PBEsol gives the (1 0 0) facet of Ac2NTe (P4/nmm, no. 129) a surface energy γ of 0.59 J/m2.
r²SCAN predicts that the (10-12) facet of ThFe3Hg2 (P6/mmm, no. 191) has a surface energy γ of 0.77 J/m2.
r²SCAN gives the (1 1 0) facet of CoAl6 (Cmcm, no. 63) (spin-restricted) a surface energy γ of 1.08 J/m2.
r2SCAN+rVV10 predicts that the (21-30) surface of wurtzite BAs (P63mc) has a surface energy γ of 1.54 J/m2.
r²SCAN gives the (1 1 0) facet of NbRh (P4/mmm, no. 123) a surface energy γ of 2.62 J/m2.
r²SCAN predicts that the (0001) surface of Hf3Al3C5 (P63/mmc) has a surface energy γ of 1.78 J/m2.
r²SCAN predicts that the (001) surface of YFe2Si2 (I4/mmm) has a surface energy γ of 1.99 J/m2.
r²SCAN predicts that the (1 0 1) facet of Mg7PtV16O48 (P-1, no. 2) has a surface energy γ of 0.79 J/m2.